{"formula": "Pd3Co2In2", "sg": "C2/m", "case": "+3% biaxial strain in the (100) plane, other dimensions held", "xc": "MVS", "calculated VBM–CBM gap [eV]": 0.00}
{"formula": "Ta2Mo3", "sg": "I4/mmm, tetragonal", "xc": "HSE06", "calculated VBM–CBM gap [eV]": 0.00}
{"formula": "Nb11Ta", "sg": "Cmmm, orthorhombic", "xc": "OFR2", "calculated VBM–CBM gap [eV]": 0.00}
{"formula": "In4GaP3As2", "sg": "Imm2", "case": "+2% biaxial strain in the (001) plane, other dimensions held", "xc": "HSE06", "calculated VBM–CBM gap [eV]": 0.77}
{"formula": "PdNiInSn", "sg": "P4mm", "case": "-2.4% uniaxial strain along [001]", "xc": "SCAN", "calculated VBM–CBM gap [eV]": 0.00}
{"formula": "aluminum", "sg": "P6/mmm, hexagonal", "xc": "HSE03", "calculated VBM–CBM gap [eV]": 0.00, "experiment": "Al (phase not stated): band gap 0 eV (a metal, no gap)"}
{"formula": "Co7Ni5", "sg": "Pmm2, orthorhombic", "case": "+3% uniaxial strain along [001]", "xc": "rev-vdW-DF2", "calculated VBM–CBM gap [eV]": 0.00}
{"formula": "stannite-type CZTS", "xc": "HSE03", "calculated VBM–CBM gap [eV]": 1.10}
{"formula": "C8H9NOS", "sg": "P-1, triclinic", "case": "at 1.5 GPa", "xc": "GW (G0W0@r2SCAN)", "calculated VBM–CBM gap [eV]": 5.71}
{"formula": "SrCa2MoN4", "sg": "Pmn21, orthorhombic", "xc": "TPSS", "calculated VBM–CBM gap [eV]": 2.78}
{"formula": "Ag7Zr6F31", "sg": "R-3, rhombohedral", "case": "+1% uniaxial strain along [11-20]", "xc": "GW (G0W0@r2SCAN)", "calculated VBM–CBM gap [eV]": 5.85}
{"formula": "AgAuGa2Se4", "sg": "I-4, tetragonal", "xc": "r2SCANh", "calculated VBM–CBM gap [eV]": 0.76}
{"formula": "Cd2SeTe", "sg": "P3m1, trigonal", "xc": "evGW0@r2SCAN", "calculated VBM–CBM gap [eV]": 1.25}
{"formula": "NiPtTe10", "sg": "C2/m, monoclinic", "case": "-1% biaxial strain in the (001) plane", "xc": "HISS", "calculated VBM–CBM gap [eV]": 0.00}
{"formula": "NiCu3", "sg": "Pmm2, orthorhombic", "xc": "HSE06", "calculated VBM–CBM gap [eV]": 0.00, "experiment": "Cu0.75Ni0.25 (alloy, Fm-3m): band gap 0 eV (metallic, no gap)"}
{"formula": "Mg2MnCdSeTe3", "sg": "Pm", "case": "on the lattice of Mg2CdHgSeTe3", "xc": "HSE06", "calculated VBM–CBM gap [eV]": 2.05}
{"formula": "Ti2Ni2SiGe", "sg": "P21/m", "case": "at 8 GPa", "xc": "r2SCAN+SOC", "calculated VBM–CBM gap [eV]": 0.00}
{"formula": "Ag2BrI", "sg": "P4/mmm, tetragonal", "case": "on the lattice of Na2BrI", "xc": "HSE06", "calculated VBM–CBM gap [eV]": 1.80}
{"formula": "C6HI2N3O6", "sg": "C2", "xc": "LDA", "calculated VBM–CBM gap [eV]": 1.62}
{"formula": "TaPtS4", "sg": "P2/m, monoclinic", "case": "at 2 GPa", "xc": "r2SCAN+D3(BJ)", "calculated VBM–CBM gap [eV]": 0.00}
{"formula": "MoWO6", "sg": "P4mm", "xc": "r2SCAN", "calculated VBM–CBM gap [eV]": 0.47}
{"formula": "MgV2O2F8", "sg": "C2/m, monoclinic", "case": "-1% biaxial strain in the (001) plane", "xc": "r2SCAN+D3(BJ)", "calculated VBM–CBM gap [eV]": 3.66}
{"formula": "Ag5Al2", "sg": "I4/mmm, tetragonal", "case": "at 5 GPa", "xc": "HSE03", "calculated VBM–CBM gap [eV]": 0.00}
{"formula": "Mn6O", "sg": "P-31m, trigonal", "case": "-2.25% uniaxial strain along [11-20]", "xc": "SCAN", "calculated VBM–CBM gap [eV]": 0.00}
{"formula": "ZrTi3B2", "sg": "P-1, triclinic", "case": "-1.5% biaxial strain in the (100) plane", "xc": "HSE06", "calculated VBM–CBM gap [eV]": 0.00}
{"formula": "HgGaAlSe3Te", "sg": "P1, triclinic", "xc": "HSE06", "calculated VBM–CBM gap [eV]": 2.01}
{"formula": "beryllium telluride", "sg": "P42/mnm, tetragonal", "xc": "r2SCAN", "calculated VBM–CBM gap [eV]": 2.31, "experiment": "BeTe (zinc blende, F-43m): band gap 2.8 eV (300 K, indirect, optical reflection)"}
{"formula": "AuS2Cl", "sg": "C2221, orthorhombic", "case": "on the lattice of AuS2Br", "xc": "HSE06+D3", "calculated VBM–CBM gap [eV]": 1.87}
{"formula": "Hf2PtNiSi4", "sg": "Pm", "case": "-1.5% biaxial strain in the (001) plane", "xc": "r2SCAN", "calculated VBM–CBM gap [eV]": 0.00}
{"formula": "Cu10AlIn", "sg": "P-62m, hexagonal", "case": "-2% biaxial strain in the (0001) plane", "xc": "PBEsol", "calculated VBM–CBM gap [eV]": 0.00}
{"formula": "Pb2CdSnS4", "sg": "P4mm, tetragonal", "case": "+1% biaxial strain in the (001) plane", "xc": "PBEsol", "calculated VBM–CBM gap [eV]": 0.00}
{"formula": "TlNbOBr4", "sg": "C2", "case": "+0.8% biaxial strain in the (010) plane", "xc": "HSE06", "calculated VBM–CBM gap [eV]": 1.84}